Simulation summary

Compound  Space group  Functional  Result
Rb3DySc2Te6  C2/m  r2SCAN+rVV10 shifted to the HSE06 gap  refractive index at 589 nm normal to the ab plane 2.65; index of refraction along b at a wavelength of 589 nm 3.07; refractive index na at 589 nm 3.07
Rb2(HF)(BF4)F  Cm  r2SCAN shifted to the HSE06 gap  index of refraction at 12° to the a-axis for a wavelength of 589 nm 1.37; index of refraction along b at a wavelength of 589 nm 1.37; n(589 nm) at 23° from c 1.39
tetragonal BaNd2MnS5  I4/mcm, no. 140  r2SCAN shifted to the HSE06 gap  n(E ⊥ c) at 589 nm 2.77; RI at 589 nm (along c) 2.81
CuFe2Ti3(PO4)6  P1  r2SCAN+U shifted to the HSE06 gap  n(589 nm) at 48° from c 1.86; n(589 nm) at 45° from c 1.87; index of refraction at 27° to the a-axis for a wavelength of 589 nm 1.90
monoclinic Li4BiGaO6  C2, no. 5  r2SCAN shifted to the HSE06 gap  refractive index at 589 nm approximately along c* 1.94; index of refraction along b at a wavelength of 589 nm 2.01; index of refraction at 6° to the a-axis for a wavelength of 589 nm 2.01
tetragonal Sr2LaCu3O6  P4/mmm, no. 123  r2SCAN shifted to the HSE06 gap  n(E ⊥ c) at 589 nm 2.46; RI at 589 nm (along c) 2.07
tetragonal Tl4CdI6  P4/mnc, no. 128  r2SCAN+rVV10 shifted to the HSE06 gap  n(E ⊥ c) at 589 nm 2.69; RI at 589 nm (along c) 2.72
BaSiB2Se6  P1  r2SCAN shifted to the HSE06 gap  index of refraction at 29° to the a-axis for a wavelength of 589 nm 2.64; refractive index for 589 nm light polarised at an angle of 35° to the b-axis 2.65; n(589 nm) at 41° from c 2.73
monoclinic Sr2Ge3O8  C2/m, no. 12  r2SCAN shifted to the HSE06 gap  index of refraction at 11° to the a-axis for a wavelength of 589 nm 1.82; n(589 nm) at 30° from c 1.84; index of refraction along b at a wavelength of 589 nm 1.84
BaSbO3  R-3  r2SCAN shifted to the HSE06 gap  n(E ⊥ c) at 589 nm 2.64; RI at 589 nm (along c) 2.62
triclinic FeOF3  P-1, no. 2  r2SCAN+U+rVV10 shifted to the HSE06 gap  n(589 nm) at 4° from c 1.43; refractive index at 589 nm nearly parallel to a* 1.50; index of refraction at 589 nm for polarization perpendicular to the ac-plane 1.58
ZrSe2  R-3m  r2SCAN+rVV10 shifted to the HSE06 gap  n(E ⊥ c) at 589 nm 4.57; RI at 589 nm (along c) 3.44
rhombohedral Cs2Rb2BeAs2  R-3m, no. 166  r2SCAN+rVV10 shifted to the HSE06 gap  n(E ⊥ c) at 589 nm 2.47; RI at 589 nm (along c) 2.99
CuHgF3  P-1  r2SCAN shifted to the HSE06 gap  index of refraction at 31° to the a-axis for a wavelength of 589 nm 1.69; refractive index for 589 nm light polarised at an angle of 43° to the b-axis 1.74; n(589 nm) at 13° from c 1.95
monoclinic (NH4)3P3O6N3H3·H2O  P2_1, no. 4  r2SCAN+rVV10 shifted to the HSE06 gap  RI at 589 nm (along c) 1.57; index of refraction along b at a wavelength of 589 nm 1.58; refractive index n at 589 nm for polarisation normal to (100) 1.58
WMo2Te4Se2  P-6m2  r2SCAN+rVV10 shifted to the HSE06 gap  n(E ⊥ c) at 589 nm 4.90; RI at 589 nm (along c) 3.61